Compound, System, Method, Remark, Result
Si vacancy with 3 N in place of 3 C beside it near the interface of nitrided SiO2 on the polar faces of 4H-SiC, "interface 1, nitrided SiO2 against the Si face ((0001)) of 4H-SiC, 3.2 Å into the 4H-SiC", r²SCAN, one site in one model; the same calculation in HSE06 missed its lab check, position of the +1/0 charge transition level relative to the valence-band maximum of 4H-SiC 1.03 eV; position of the 0/-1 charge transition level relative to the valence-band maximum of 4H-SiC 1.18 eV
silicon vacancy close to the interface between an Al2O3 overlayer and 4H-SiC(0001), "within the 4H-SiC layer, 4.0 Å from its C-polar (000-1) face adjoining Al2O3 at interface 2, site bonded to 4 C", HSE, one site in one model; the defect moves or rebonds away from this site; includes a wider rearrangement of the stack; involves a charge that breaks a bond of the interface's own; not converged with the cell's size; this method missed its lab check, position of the +2/-2 charge transition level relative to the valence-band maximum of 4H-SiC 1.18 eV; E_CBM − ε(+2/-2) in 4H-SiC 1.95 eV; Fermi level above the amorphous Al2O3 VBM at which charge states +2 and -2 have equal formation energy 3.71 eV; conduction band minimum of amorphous Al2O3 minus the (+2/-2) charge transition level 1.73 eV; position of the -2/-3 charge transition level relative to the valence-band maximum of 4H-SiC 2.41 eV; E_CBM − ε(-2/-3) in 4H-SiC 0.72 eV